Computed values

Formula; Symmetry; Case; Functional; Remark; Result; lab value
Ti₅S₄; I4/m, #87; -; PET-OMat-S (machine-learned potential); -; "shear modulus (Hill average) 53.62 GPa; Young's modulus (Hill average) 136.0 GPa; elastic constant C11 149.0 GPa; elastic constant C12 92.39 GPa; elastic constant C13 50.02 GPa; elastic constant C33 199.3 GPa"; -
CuYO₃; R3̄c, #167; -; MACE-MPA-0 (machine-learned potential); -; volume 11.0 Å³ per atom; -
Ti₂C; P3̄m1, #164; -; LDA; -; volume 12.6 Å³ per atom; -
SnAl₂BaO₆; R3̄, #148; -; MACE-MPA-0 (machine-learned potential); -; bulk modulus 112 GPa; -
Ni₅Mo; Cmmm, #65; at 8 GPa; PET-OMAD-S (machine-learned potential); -; volume 10.7 Å³ per atom; -
AlZn₂NaSe₃S; Cm, #8; -; MACE-MPA-0 (machine-learned potential); -; volume 24.3 Å³ per atom; -
AlCaAsO; P6₃mc, #186; -; AM05; -; calculated band gap 2.04 eV; -
BiAg₄K₂As; Pmm2, #25; -; r2SCAN+SOC; -; volume 27.9 Å³ per atom; -
AlCu₄W; Cmmm, #65; -; optB88-vdW; -; volume 13.1 Å³ per atom; -
PtK₂C₂; P3̄m1, #164; -; HSE; -; volume 24.2 Å³ per atom; -
Al₃LaC₃; P6₃/mmc, #194; -; GGA-PBEsol; -; "elastic constant C33 320.6 GPa; elastic constant C44 127.5 GPa; Poisson's ratio (Hill average) 0.185; longitudinal speed of sound in a polycrystal 8.196 km/s; transverse speed of sound in a polycrystal 5.096 km/s; elastic Debye temperature 705.8 K"; -
AlNaPH; P6₃mc, #186; -; HSE; -; calculated band gap 3.16 eV; -
WCaO₄; P2/c, #13; -; GGA-PBEsol; -; "lowest optical phonon at the zone centre (negative if imaginary) 78.54 cm⁻¹; mean electronic relative permittivity 4.224; long-wavelength refractive index (mean over directions) 2.055"; WCaO4 (scheelite, I41/a): electronic permittivity 3.75 (along c), refractive index 1.92 (at 589 nm, mean index)
Cd₂BeTe₃; P3m1, #156; -2.4% biaxial strain in the (0001) plane; r²SCAN; -; volume 29.9 Å³ per atom; -
SnCu₂S₃; Cc, #9; -; HISS; -; calculated band gap 1.41 eV; -
HgMgTe₂; Amm2, #38; -; GGA-PBEsol; -; energy of formation -0.43 eV per atom; -
AuYBa₂O₆; Fm3̄m, #225; -; HLE16; doubtful; hole mass (harmonic mean over directions) 1.869 m_e; -
Ga4NP2Sb; P-4m2; -; GGA-PBEsol; -; elastic Debye temperature 339.5 K; -
Cu₂AgAsTe₄; I4̄2m, #121; -; HSE; -; volume 28.2 Å³ per atom; -
Cd₃Mg₂Te₅; I4̄m2, #119; -; GGA-PBEsol; -; energy of formation -0.56 eV per atom; -
BaMgAu2Zn; I-4m2; -; r2SCAN+SOC; -; density of states within about 0.2 eV of the Fermi level 0.407 states/eV per atom; -
YCuOS; P4/nmm; -; GGA-PBEsol; -; "elastic constant C13 67.43 GPa; elastic constant C33 131.4 GPa; elastic constant C44 32.96 GPa; Poisson's ratio (Hill average) 0.306; longitudinal speed of sound in a polycrystal 5.358 km/s; transverse speed of sound in a polycrystal 2.831 km/s"; -
CaLa2Zn; P4/mmm; -1.6% biaxial strain in the (100) plane; PBEsol+D3(BJ); doubtful; mean Fermi velocity 2.760 10⁵ m/s; -
GaAl4N5; I4/m; -; r²SCAN; -; bulk modulus 272 GPa; -